- Cd₂ZnF₆ in No. 164: LDA (remark: doubtful: it includes the strain energy of another functional's geometry) ΔHf -2.23 eV atom⁻¹
- Cs₂Rb₂BeAsP in No. 160: HSE06 polycrystalline longitudinal sound velocity 2.605 km/s, shear sound speed (polycrystalline) 1.312 km/s, elastic-constant Debye temperature TD 128.0 K
- Ge3S2Se3Te in P3m1: r2SCAN+rVV10 lowest q = 0 optical phonon frequency ν_opt (minus sign if imaginary) -31.78 1/cm
- Cs₂PdSe₂ in No. 71: WC volume per atom 31.2 Å³/atom
- MgPdZn2 in P4/mmm: HISS calculated bandgap 0.00 eV
- In4Al2As3Sb3 in P3m1: r2SCAN volume per atom 29.8 Å³/atom
- HfZrPtSe₆ in No. 156: PBEsol (remark: doubtful: it includes the strain energy of another functional's geometry) ΔHf -1.01 eV atom⁻¹
- MgTiPtCu in F-43m, on the lattice of MgTiPtPd: HSE06 calculated bandgap 0.00 eV